Simulation summary

[r2SCAN+SOC] Ag2GeTe2Se (Cmc21) (remark: The undoped crystal's own electrons and holes change the coefficient by 10 μV/K or more up to 10¹⁸ per cm³ at 300 K, up to 10¹⁹ at 600 K and up to 10²⁰ at 900 K, and the second set's often at heavier doping and lower temperature too. Those values, of which some even have their sign reversed, hang on the gap, and on giving electrons and holes the same relaxation time. r2SCAN usually makes a gap too narrow. HSE06 gives these bands a gap of 0.53 eV): Seebeck coefficient at zero doping and 300 K with 1/τ(E) ∝ DOS(E) = -256 μV K⁻¹, Seebeck coefficient at zero doping and 600 K with 1/τ(E) ∝ DOS(E) = -128 μV K⁻¹, Seebeck coefficient at zero doping and 900 K with 1/τ(E) ∝ DOS(E) = -100 μV K⁻¹
[HSE06+SOC] CuGa3As2Te2 (No. 115): Seebeck coefficient at zero doping and 600 K with 1/τ(E) ∝ DOS(E) = -546 μV K⁻¹, Seebeck coefficient at zero doping and 900 K with 1/τ(E) ∝ DOS(E) = -405 μV K⁻¹
[r2SCAN+SOC] AgScTe2 (P-3m1) (remark: The undoped crystal's own electrons and holes change the coefficient by 10 μV/K or more up to 10¹⁸ per cm³ at 300 K, up to 10¹⁹ at 600 K and up to 10²⁰ at 900 K, and the second set's often at heavier doping and lower temperature too. Those values hang on the gap, and on giving electrons and holes the same relaxation time. r2SCAN usually makes a gap too narrow. HSE06 gives these bands a gap of 0.52 eV): Seebeck coefficient at zero doping and 300 K with 1/τ(E) ∝ DOS(E) = 272 μV K⁻¹, Seebeck coefficient at zero doping and 600 K with 1/τ(E) ∝ DOS(E) = 158 μV K⁻¹, Seebeck coefficient at zero doping and 900 K with 1/τ(E) ∝ DOS(E) = 117 μV K⁻¹
[r2SCAN+SOC] hafnium disulfide (No. 166) (remark: The undoped crystal's own electrons and holes change the coefficient by 10 μV/K or more up to 10¹⁸ per cm³ at 900 K, and the second set's often at heavier doping and lower temperature too. Those values hang on the gap, and on giving electrons and holes the same relaxation time. r2SCAN usually makes a gap too narrow. HSE06 gives these bands a gap of 1.80 eV): Seebeck coefficient at zero doping and 600 K with 1/τ(E) ∝ DOS(E) = -266 μV K⁻¹, Seebeck coefficient at zero doping and 900 K with 1/τ(E) ∝ DOS(E) = -140 μV K⁻¹